DFT results

At the r2SCAN+D3(BJ) level, 2H-niobium(IV) selenide ((0001) plane strained biaxially by +3%) (remark: without LO-TO splitting) shows a highest optical phonon frequency at Γ of 276 cm-1.